When layered hexagonal BeO doped with 8.33 cat% Mg, held flat (stress-free, Be44Mg4O48 SQS supercell, one configuration) is calculated with HSE06 on r²SCAN+rVV10 geometries (remark: not checked against measurements), the energy relative to the wurtzite phase is 249.1 meV per formula unit. We ran HSE06 on r²SCAN+rVV10 geometries on the polar Pca2₁ phase of Hf0.5Zr0.5O2 with 3.12 cat.% Sr and compensating vacancies on 1.56% of O sites ((001) thin film, in-plane biaxial strain +1%, one Zr16Hf15SrO63 quasirandom supercell, homogeneous ferroelectric switching along the polar/spacer layer-exchange path) (remark: not checked against measurements; may be too low, as this method's own top may lie elsewhere) and found that its polarisation switching barrier is 18.7 meV per formula unit. We ran RPBE at r²SCAN's lattice on a N_i-Sc_Al pair in aluminum nitride (AlN) (defect charge +2, near-Cs geometry, strictly C1) and found that its bond length r(N–N) in the defect center is 1.204 Å. When the aqueous reaction of the HF2⁻ ion with Ti(OH)3-NH2 (a model cluster for the oxidised surface of titanium nitride) that breaks the Ti–N bond (microsolvated by 3 extra waters, 1 mol/L etchant, metal binds the entering ligand first) is calculated with r²SCAN-D4/SMD//B3LYP-D4 (remark: this method missed its lab check; includes the metal's uptake of water; the metal may hold too few waters), the free energy of the pre-reaction complex with respect to the isolated reactants at 25 °C is -16.1 kJ mol⁻¹ and the Gibbs free energy of TS2 (Ti–F bond formation) relative to the separated reactants at 25 °C is -30.8 kJ mol⁻¹.